Calculated properties

With ωB97X-D3(BJ), we obtain for gaseous Sb(SiMe3)Cl2⁻ (doublet, anion of: dichloro(trimethylsilyl)antimony) a Hirshfeld partial charge on antimony of 0.06 e, a Hirshfeld charge on the trimethylsilyl ligand of -0.20 e, a minimum Hirshfeld charge on a single Cl atom of -0.43 e, a highest Hirshfeld charge on any Cl atom of -0.42 e, a spin population (Hirshfeld) of the antimony atom of 0.81 and a Hirshfeld spin population of the SiMe3 ligand of 0.08.